DFT-PBEsol run on CoB in Pnma, r2SCAN structure, axes b < c < a (remark: it has a gap, or nearly one, in some functional, so may be no metal) finished: a-axis ρ₀λ figure of merit in the constant-mean-free-path approximation = 123 ×10⁻¹⁶ Ω m², ρλ along the b axis at constant λ = 121 ×10⁻¹⁶ Ω m², ρλ along the c axis at constant λ = 126 ×10⁻¹⁶ Ω m², ρλ product (constant mean free path, from the direction-averaged conductivity) = 123 ×10⁻¹⁶ Ω m²
r²SCAN + spin-orbit coupling run on Os2B3 in P63/mmc, r2SCAN structure finished: a-axis ρ₀λ figure of merit in the constant-mean-free-path approximation = 13.7 ×10⁻¹⁶ Ω m², ρλ along the c axis at constant λ = 25.0 ×10⁻¹⁶ Ω m², ρλ product (constant mean free path, from the direction-averaged conductivity) = 16.1 ×10⁻¹⁶ Ω m²